When BiLiOS (Pca21) is calculated with r²SCAN+rVV10 shifted to the HSE06 gap, the direct absorption at 589 nm is 24 per μm. We ran r²SCAN+rVV10 shifted to the HSE06 gap on RbNaAgP (rubidium sodium silver phosphide) (P21/m) and found that its direct absorption at 589 nm is 13 per μm. When Cs2AmO4 (I4/mmm) is calculated with r²SCAN shifted to the HSE06 gap, the direct absorption at 589 nm is 2.3 per μm. We ran r²SCAN+rVV10 shifted to the HSE06 gap on Pr2GeBrCl (P3m1) (remark: 4f levels left out) and found that its direct absorption at 589 nm is 33 per μm. We ran r²SCAN shifted to the HSE06 gap + SOC on Np2O5Cl4 (P-1) and found that its direct absorption at 589 nm is 5.8 per μm. When TiNa2Sb2S6 (C2/m) is calculated with r²SCAN shifted to the HSE06 gap, the direct absorption at 589 nm is 28 per μm. We ran r²SCAN shifted to the HSE06 gap on Pu3Cs4Si4O17 (C2/m) and found that its direct absorption at 589 nm is 4.6 per μm. We ran r²SCAN+rVV10 shifted to the HSE06 gap on HfSe4Br2Cl4 (P-1) and found that its direct absorption at 589 nm is 22 per μm. We ran r²SCAN+rVV10 shifted to the HSE06 gap on AuSO4 (P-1) and found that its direct absorption at 589 nm is 13 per μm. We ran r²SCAN+rVV10 shifted to the HSE06 gap on PbY2Br2 (lead yttrium bromide) (R-3m) and found that its direct absorption at 589 nm is 19 per μm. We ran r²SCAN+rVV10 shifted to the HSE06 gap on Cs2Ti2S9 (R3) and found that its direct absorption at 589 nm is 12 per μm. When As2OS2 (P1) is calculated with r²SCAN+rVV10 shifted to the HSE06 gap, the direct absorption at 589 nm is 4.4 per μm and the efficiency of an ideal solar cell 0.5 μm thick by direct absorption is 19.9 %. We ran r²SCAN+rVV10 shifted to the HSE06 gap on tetragonal AuCsI3 perovskite and found that its direct absorption at 589 nm is 31 per μm. When RbNpS2 (R-3m) is calculated with r²SCAN+rVV10 shifted to the HSE06 gap, the direct absorption at 589 nm is 17 per μm. When CuOsBr6 (C2/m) is calculated with r²SCAN+rVV10 shifted to the HSE06 gap, the direct absorption at 589 nm is 16 per μm. When NaMoO5P (C2/c) is calculated with r²SCAN+U shifted to the HSE06 gap, the direct absorption at 589 nm is 12 per μm. We ran r²SCAN+rVV10 shifted to the HSE06 gap on NpI2Br2 (P2/m) and found that its direct absorption at 589 nm is 6.3 per μm. When NiMn3Sn2(PO4)6 (P1) is calculated with r²SCAN+U shifted to the HSE06 gap, the direct absorption at 589 nm is 8.6 per μm. We ran r²SCAN+rVV10 shifted to the HSE06 gap on CsBiHgTe3 (cesium bismuth mercury telluride) (Cmcm) and found that its direct absorption at 589 nm is 27 per μm. We ran r²SCAN+rVV10 shifted to the HSE06 gap on Y2SiI2 (R-3m) and found that its direct absorption at 589 nm is 31 per μm. When BaCaTc2O8 (barium calcium technetium oxide) (P-3m1) is calculated with r²SCAN shifted to the HSE06 gap, the direct absorption at 589 nm is 4.6 per μm. When FrRuS2 (francium ruthenium sulfide) (Immm) is calculated with r²SCAN+rVV10 shifted to the HSE06 gap, the direct absorption at 589 nm is 19 per μm. We ran r²SCAN shifted to the HSE06 gap on Cs3KAg2F9 (cesium potassium silver fluoride) (P-3m1) and found that its direct absorption at 589 nm is 46 per μm. When C18H10FeN4 (P-1) is calculated with r²SCAN+rVV10 shifted to the HSE06 gap, the direct absorption at 589 nm is 15 per μm.